DFT results

| Crystal | Space group | Case | Method | Remark | Result |
|---|---|---|---|---|---|
| tetragonal WSi | P4/nmm, No. 129 | As_Si center, on 1 of 16 sublattice sites | HSE06 | - | ΔE_sub 0.69 eV |
| Sc3Zn4Al2 | C2/m | - | PET-OMat-S (machine-learned potential) | - | formation energy per atom -0.42 eV per atom |
| rhombohedral rubidium hexafluorobromate(V) (RbBrF6) | R-3m, No. 166 | - | r²SCAN | - | V/N 16.2 Å³ per atom |
| trigonal Sr3Cu4As4 | P-3m1, No. 164 | La_Sr center (site 2 of 2), on 1 of 9 sublattice sites | r²SCAN | - | ΔE_sub -0.86 eV |
| SrMgAg5 | I-4m2 | (100) surface, 10.8 Å film | r²SCAN | - | electron work function 3.86 eV |
| MnFe2PdNi2 | P4/mmm | (110) surface, 5.5 Å film | r²SCAN | - | specific surface energy 2.00 J/m^2 |
| Ta4NbW5 | P4/mmm | - | SG4 | - | calculated E_gap 0.00 eV |
| CaPb2Br6 | C2/m | - | r2SCAN+rVV10 | - | length of lattice vector a 17.48 Å; b 4.350 Å; cell parameter along the c axis 7.878 Å; crystallographic density D_x 5.179 g/cm3; mean NN distance 2.921 Å; angle β between the conventional lattice vectors a and c 90.06 deg |
| LiTlCl4 | C2/m | - | LDA | - | electron effective mass 0.51 m0 |
| tetragonal Nb3Si2 | P4/mbm, No. 127 | Cr_Nb center (6-fold site), on 1 of 18 sublattice sites | HSE06 | - | average DOS within approximately ±0.4 eV of the Fermi level 0.404 states/eV per atom; spin polarisation near the Fermi level 5.04 %; total spin moment m_s of the cell 4.211 Bohr magnetons; largest atomic spin magnetic moment 3.369 Bohr magnetons |
| tetragonal Au2In | I4/mcm, No. 140 | (101) surface plane, t_film = 11.4 Å | HSE12s | - | average DOS within approximately ±0.2 eV of the Fermi level 0.342 states/eV per atom |
| orthorhombic Cd2HgS2Se | Imm2, No. 44 | P_Se center, on 1 of 5 sublattice sites | r2SCAN-L | doubtful: it includes the strain energy of another functional's geometry | ΔE_sub 1.86 eV |